DFT results

Calculations on C4CrMoW2 (space group Pmm2, #25) (Pmm2-ordered, unlike-pair fraction 67%) with r²SCAN yield an average DOS within approximately ±0.4 eV of the Fermi level of 0.224 states/eV per atom and a ΔE relative to the Pmm2 ordered structure (44% unlike pairs) of -7.376 meV per atom.
Calculations on HfN2V (space group P-6, #174) with TPSS yield an average DOS within approximately ±0.4 eV of the Fermi level of 0.429 states/eV per atom.
Calculations on Li2Nb2Se7Sr (space group I4/mmm, #139) with GGA-PBEsol yield an average DOS within approximately ±0.4 eV of the Fermi level of 0.359 states/eV per atom.
With WC, we obtain for CNNb2 (space group R-3m, #166) an average DOS within approximately ±0.4 eV of the Fermi level of 0.321 states/eV per atom.
With LDA, we obtain for ZrNi6Si6 (space group P6/mmm) an average DOS within approximately ±0.4 eV of the Fermi level of 0.564 states/eV per atom.
Calculations on barium iron niobate (Ba2FeNbO6) (space group P4/mmm, #123) (P4/mmm-ordered, unlike-pair fraction 33%) with LDA+U (remark: not the ground state) yield an average DOS within approximately ±0.4 eV of the Fermi level of 0.054 states/eV per atom, a near-EF spin polarization of 13.90 % and a largest on-site spin moment of 4.135 μB.
Calculations on ordered Hf0.5Zr0.5O (space group P321, #150) with LAK yield an average DOS within approximately ±0.4 eV of the Fermi level of 0.022 states/eV per atom.
With GGA-PBEsol, we obtain for O8TaV3 (space group Cmmm, #65) (+1.6% (100) biaxial strain, out-of-plane dimension fixed) (remark: doubtful: the average over energy may be far from the value at the Fermi level itself, and can even change the other way) an average DOS within approximately ±0.4 eV of the Fermi level of 0.459 states/eV per atom and a near-EF spin polarization of 94.53 %.
Calculations on Zr2SnMoSe8 (space group P2/m) with r²SCAN yield an average DOS within approximately ±0.4 eV of the Fermi level of 0.331 states/eV per atom.
With GGA-PBE, we obtain for rock-salt aluminum antimonide an average DOS within approximately ±0.4 eV of the Fermi level of 0.511 states/eV per atom.
Calculations on ordered Hf0.5Zr0.5Ta0.5Nb0.5O4 (space group Cmm2, #35) (uniaxial strain ε = +3% along [100]) with r²SCAN (remark: doubtful) yield an average DOS within approximately ±0.4 eV of the Fermi level of 0.482 states/eV per atom.
With LAK, we obtain for La5Sn3 (space group P63/mcm) (+3% biaxial strain in the (10-10) plane) an average DOS within approximately ±0.4 eV of the Fermi level of 0.898 states/eV per atom.